Simulation summary

r2SCAN+D3(BJ) predicts that Ba on the Ca site in cubic monocalcium silicate perovskite (1 out of 8) has a substitution energy of 2.26 eV.
r2SCAN+SOC predicts that a (010) slab of monoclinic NbPtGe (P21/m) (slab thickness = 3.9 Å) has a DOS near EF (about ±0.2 eV) of 0.712 states/eV per atom.
r²SCAN predicts that the (11-20) surface of TaFeB4 (P6/mmm) (4.6 Å film) (remark: doubtful: the cells may be in different spin or electronic states, so their differences needn't come from the stated change) has a DOS near EF (about ±0.2 eV) of 0.271 states/eV per atom.
HSE06 predicts that the (100) surface of W2RuNi (I4/mmm) (7.6 Å film) has a calculated band gap of 0.00 eV.
HSE06 predicts that Sr2Au3Al4Sb (P-4m2) has a DOS near EF (about ±0.4 eV) of 0.361 states/eV per atom.
r²SCAN predicts that a neutral Zn-on-Sn antisite in tetragonal Mg3Zn2Sn (P4/mmm) (54-atom host supercell) has an average outward breathing displacement of the defect's nearest neighbours of -0.080 Å and a largest host-atom relaxation distance of 0.101 Å.
r²SCAN gives perovskite YGaO3 (Pnma) a volume per atom of 11.0 Å³ per atom.
r²SCAN gives a neutral Mo vacancy defect (site 6 of 7) in triclinic W2Mo13 (P-1) (30-atom host supercell) an average outward breathing displacement of the defect's nearest neighbours of -0.010 Å and a largest host-atom relaxation distance of 0.035 Å.